Calculated properties

At the r²SCAN level, a vacancy on the P sublattice in cubic GaP (net spin moment: 0 μB for charge +3, 1 μB for charge +2) (remark: one charge is never the lowest (negative U); one charge would lose its carrier to a band) shows a mass-weighted structural difference ΔQ = (Σ mi ΔR_i²)^½ between charge states +3 and +2 of 4.28 amu^½ Å and a ΔR_max between charge states +3 and +2 of 0.26 angstrom.
According to transition-state theory on HSE06-D3(BJ)//r2SCAN+rVV10, the reaction O-GeCl3* + NH3 → O-GeCl2(NH2)* + HCl (co-reactant's ligand exchange; following O-H* + GeCl4 → O-GeCl3* + HCl; the grafted Ge is bonded to one O of the surface) on α-cristobalite SiO2(101) with 4.9 single silanols per nm² (1.63 nm² cell) (remark: r2SCAN+rVV10 missed its lab check on barriers; the products lie above the transition state) has a common logarithm of the reaction rate in s⁻¹ per open site under 1 Torr of reactant gas at 100 °C of 3.7, a common logarithm of the reaction rate in s⁻¹ per open site under 1 Torr of reactant gas at 200 °C of 3.2, a common logarithm of the reaction rate in s⁻¹ per open site under 1 Torr of reactant gas at 300 °C of 2.8, a common logarithm of the reaction rate in s⁻¹ per open site under 1 Torr of reactant gas at 400 °C of 2.6, a log10 of the rate constant (s⁻¹) for reaction from the adsorbed state at 100 °C of 5.3 and a log10 of the rate constant (s⁻¹) for reaction from the adsorbed state at 200 °C of 6.8.
At the rev-vdW-DF2 level, SiH2(NHtBu)2 adsorbed on bare Ta(110) (coverage 0.81 per nm², reacted: split into SiC8H21N2 (on Ta) and H (on Ta), 1 Si-H bond opened) (remark: the same calculation in r2SCAN+rVV10 missed its lab check; other products may be lower) shows a ΔE_ads, reactive, from the gas phase (exothermic < 0) of -3.45 eV.
At the HSE06 ΔSCF on r2SCAN+rVV10 geometries level, an N atom (in C6H17HfN2O; bonded to 2 C and Hf; accepting an H bond from O; one of 2 alike) of the adsorbed product of the step O-Hf(NEtMe)3* + H2O → O-Hf(NEtMe)2(OH)* + HNEtMe (earlier: Hf(NEtMe)4 binds at O-H and loses NEtMe as HNEtMe) on hexagonal La2O3(0001) hydroxylated to 10.0 OH groups/nm² (adsorbed at a surface density of 0.83 × 10¹⁴ per cm²) (remark: its lab check passed, but had no case like this; one of several forms of this termination; the surface is metastable, as it has a lower form; the product may have lower forms; a little less sure, as it converged slowly) shows a binding energy Eb of the nitrogen 1s level with respect to the vacuum level of the surface without adsorbates (calibrated to one measured line) of 400.99 eV.